DFT results

Within r2SCAN+rVV10 with dielectric-dependent hybrid r2SCAN band edges, the AlP (110) (F-43m)/ZnGeAs2 (110) (I-42d) heterointerface (remark: not checked against measurements) is found to have a valence offset (film less substrate) of -1.41 eV and a conduction offset (film less substrate) of 0.16 eV.
F-43m BP(110) on Pm-3m KNiF3(110) was studied in r2SCAN+rVV10 with HSE06 band edges, where its valence offset (film less substrate) equals 3.50 eV and its conduction offset (film less substrate) equals -0.79 eV.
InSe (0001) (P-6m2) with a KErTe2 (0001) (R-3m) overlayer was studied in r2SCAN+rVV10, where its work of separation equals 0.20 J/m², its shortest distance across equals 3.19 Å and its interface dipole equals -1.88 eV.
Within r2SCAN meta-GGA, the MoIr/AlN (10-10) interface is found to have an interface energy of 2.98 J/m².
the ZrSiS–1L-WSSe (S side down) interface was studied in r2SCAN+rVV10 with HSE06 band edges (remark: this method failed a lab check: a barrier's change between two contacts, against spectra), where its electron barrier equals 0.882 eV and its hole barrier equals 1.048 eV.
the amorphous Ga0.6Ti0.4O1.46N0.16/4H-SiC insulator-semiconductor interface was studied in dielectric-dependent PBE0 (remark: a learned potential made the glass), where its theoretical insulator gap equals 4.847 eV.
ZrSi2 on ZnS(001) was studied in r2SCAN meta-GGA, where its interface energy equals -0.28 J/m².
the amorphous HfO2–crystalline Hf3TiN4 interface, interfacial oxygen 7 nm⁻² was studied in r2SCAN meta-GGA (remark: a learned potential made the glass), where its work function of the parted electrode equals 5.261 eV.
Within r2SCAN+rVV10 with HSE06 band edges, YVO4 (110) (I41/amd) contacted by Ti2AlC (0001) (P63/mmc) (remark: this method failed a lab check: a barrier's change between two metals on one substrate) is found to have an electron barrier of 0.49 eV and a hole barrier of 3.96 eV.
Within r2SCAN meta-GGA, the amorphous ZrO2–crystalline Ru3Pb interface (remark: a learned potential made the glass; this method failed its lab check) is found to have an effective work function of 4.340 eV.
a TiAl (101)/LiGaO2 (010) stack was studied in r2SCAN+rVV10 with HSE06 band edges, where its electron barrier equals 0.94 eV.
Within r2SCAN+rVV10 with HSE06 band edges, Bi(0001) on AlF3(10−10) (rhombohedral trifluoride structure) is found to have an electron barrier of 2.04 eV.
Within r2SCAN with HSE06 band edges, crystalline V3TaC4 on amorphous HfO2 with 2 O/nm² between them (remark: a learned potential made the glass; doubtful) is found to have a hole barrier of 3.106 eV.
Within r2SCAN with HSE06 band edges, the NbPd3/β-Ga2O3 (100) interface (remark: this method failed its lab check) is found to have an electron barrier of 0.75 eV and a hole barrier of 3.44 eV.
the RuO2/ZnO (000-1) interface was studied in r2SCAN with HSE06 band edges (remark: this method failed its lab check), where its electron barrier equals 1.68 eV and its hole barrier equals 0.82 eV.
the AgInSe2 (103) (I-42d)/CuInTe2 (103) (I-42d) heterointerface was studied in HSE06 hybrid DFT (remark: not checked against measurements), where its valence offset (film less substrate) equals -0.73 eV and its conduction offset (film less substrate) equals -0.68 eV.